First-principles data

Task: estimate the DFT-PBEsol result for GaNi4Sr (space group P-6m2, hexagonal).
Answer: e-ph-limited resistivity at 300 K, minimised over current direction 20.08 micro-ohm cm, resistivity anisotropy ρ_max/ρ_min 1.46, phonon contribution to the electrical resistivity at 77 K (Ziman formula) 3.78 micro-ohm cm, relative temperature coefficient of the electron-phonon resistivity, d(ln ρ)/dT, at 300 K 0.365 % per K, electron momentum relaxation time at 300 K (Drude model) 19.8 fs and PBEsol plasma energy 3.12 eV

Task: estimate the r2SCAN+rVV10 result for InLiI (space group C2/m, monoclinic).
Answer: mass density 4.80 g/cm3, cohesive energy Ec 2.72 eV atom⁻¹ and total DOS at the Fermi energy 0.188 per eV per atom

Task: estimate the DFT (r2SCAN) result for ZrMgLa2O6 (space group C2/m, monoclinic).
Answer: theoretical minimum direct band gap 4.79 eV

Task: estimate the BEEF-vdW result for PbInI3 (space group Cmcm).
Answer: net magnetization 0.00 μB/atom

Q: What does the learned potential PET-MAD, at its own relaxed structure and not DFT's give for Tc3BaAs3 (space group P6_3/m, hexagonal)?
A: The mean atomic volume of the MLFF-optimized structure is 21.97 A^3/atom, the ML-potential energy of formation for structures optimised with the same potential is -0.640 eV atom⁻¹ and the MLIP energy above competing phases (MLIP-relaxed structures) is -93 meV atom⁻¹.

Task: estimate the hybrid DFT (HSE06) result for BrCl (space group Cmcm, orthorhombic).
Answer: theoretical minimum direct band gap 3.08 eV

Q: What does r2SCAN, of the electrons alone give for GaTeF (space group Pnnm)?
A: The birefringence is 0.595 and the n is 2.365.

Q: What does linear response in PBEsol give for Ti2RuIr (space group Fm-3m)?
A: The EPC constant λ is 1.32.

Task: estimate the r2SCAN+rVV10 result for ZrHfLiCsS5 (space group Cm, monoclinic).
Answer: static dielectric constant ε0 15.5

Task: estimate the HSE06+D3 result for GaTlNH (space group P3m1, trigonal) (non-spin-polarized).
Answer: V/N 15.6 A^3/atom

Task: estimate the hybrid DFT (HSE06) result for InK2Br3 (space group Immm, orthorhombic).
Answer: theoretical minimum direct band gap 3.66 eV

Q: What does at 1550 nm, r2SCAN carried to HSE06's gap by Miller's rule give for Al2LiNaTe4 (space group I-4, tetragonal) (wavelength: 1550)?
A: The largest effective nonlinear optical coefficient d_eff under phase matching at 1550 nm is 0.00 pm/V, the squared phase-matched non-linear coefficient over refractive index cubed at 1550 nm is 0.00 pm²/V², the d_powder(1550 nm) is 14.36 pm/V and the co-polarized second-harmonic d coefficient at 1550 nm along the optimal direction is 19.62 pm/V.

Q: What does hybrid DFT (HSE06) give for Rb2Br3ClF2 (space group P4/nmm, tetragonal)?
A: The theoretical E_gap is 3.26 eV.

Q: What does HSE06 with spin-orbit coupling give for SnTlTeBr (space group R3m, rhombohedral)?
A: The fraction of the CBM spin texture along a single axis (HSE06) is 96 %, the spin splitting at the bottom of the conduction band with the HSE06 hybrid functional is 7 meV, the Eg (HSE06+SOC) is 0.67 eV, the single-axis spin fraction at the valence band edge in HSE06 is 50 %, the valence-band-edge spin splitting calculated with HSE06 is 206 meV and the αR (CBM, HSE06) is 0.38 eV Å.

Task: estimate the DFT (r2SCAN) result for PbTlAg2Th2 (space group P3m1, trigonal).
Answer: mass density 11.64 g/cm3, energy relative to competing phases 3 meV atom⁻¹, cohesive energy Ec 4.03 eV atom⁻¹ and total DOS at the Fermi energy 0.46 per eV per atom

Q: What does PBEsol with the coupling to phonons give for B2 AgYb?
A: The Sommerfeld constant γ is 5.35 mJ/(mol K²).